Calculated properties

When Sc on Ga's site next to interstitial Li in wurtzite GaN (P63mc) (charge +1) is calculated with r2SCAN, the Bader effective charge of an individual N atom at a distance of 0.1 Å from the defect center is -1.72 e, the avg. Bader charge (3 Ga sites, 2.0 Å from defect center) is 1.58 e, the Bader effective charge of an individual N atom at a distance of 3.1 Å from the defect center is -1.62 e, the avg. Bader charge (2 N sites, 3.2 Å from defect center) is -1.66 e, the avg. Bader charge (3 N sites, 3.3 Å from defect center) is -1.66 e and the avg. Bader charge (3 Ga sites, 3.8 Å from defect center) is 1.57 e.